Calculated properties

At the DFT-PBEsol level, a (100) slab of inverse perovskite InNTi₃ shows a surface energy of 1.80 J/m2.
At the DFT-HSE06 level, CsLuS₂ (P6₃/mmc) shows a theoretical band gap of 3.09 eV.
At the DFT-HSE06 level, BaCdK₂P₂ (Pmc2₁) shows a theoretical band gap of 1.08 eV.
According to r2SCAN with the coupling to phonons, AlB₂Ti₂ (Cmmm) has a Sommerfeld coefficient γ in r2SCAN, with any correction for spin-orbit coupling of 4.62 mJ/(mol K²).
According to DFT-r2SCAN, MnNaTe₄Ti (Pm) has a theoretical band gap of 0.00 eV.
At the DFT-HSE06 level, NaPdF3 (P-1) shows a formation energy of -2.02 eV/atom.
According to AMSET without the carriers' screening of phonons (r2SCAN's bands fitted to HSE06's, with spin-orbit coupling), Ag₂SSiTe₃Zn (Cm) has a Seebeck coefficient with 10¹⁹ electrons per cm³ at 900 K by AMSET of -249 μV/K, a rate at which polar phonons scatter electrons in the pure crystal at 900 K of 84.3 per ps and a share of polar phonons in the pure crystal's scattering of electrons at 900 K of 90 %.
According to DFT-r2SCAN, Ag₂Ca₃Ge (P3̄m1) has a density of 4.66 g/cm³, an energy above competing phases of 49 meV/atom, a cohesive energy of 3.10 eV/atom and a states at Fermi level of 0.33 per eV per atom.
According to vdW-DF-cx, S₂SeY₂ (Pnma) has a volume of 21.9 Å³/atom.
According to Boltzmann equation in r2SCAN+rVV10, with Be's mass set to 65, Be₂MgTe₃ (Cc) (temperature: 300, mass of: Be, mass: 65.0) has a mean lattice thermal conductivity at 300 K by the Boltzmann equation in r2SCAN, with one element's mass changed of 10.21 W/(m K), a lattice thermal conductivity in its best direction at 300 K by the Boltzmann equation in r2SCAN, with one element's mass changed of 10.84 W/(m K), a lattice thermal conductivity in its worst direction at 300 K by the Boltzmann equation in r2SCAN, with one element's mass changed of 9.82 W/(m K), a ratio of the best direction's lattice thermal conductivity to the worst's at 300 K by the Boltzmann equation in r2SCAN, with one element's mass changed of 1.10, a mean lattice thermal conductivity with one isotope of each element at 300 K by the Boltzmann equation in r2SCAN, with one element's mass changed of 10.50 W/(m K) and a mean width of the phonons, as a share of their frequency, at 300 K by the Boltzmann equation in r2SCAN, with one element's mass changed of 0.60 %.
At the DFT-r2SCAN level, the (10-10) surface of CoGa2Al6 (P-62m) (no spin) shows a work function of 4.31 eV.
At the r2SCAN+rVV10 level, the (100) surface of BiRhO3 (Pnma) shows a surface energy of 1.29 J/m2.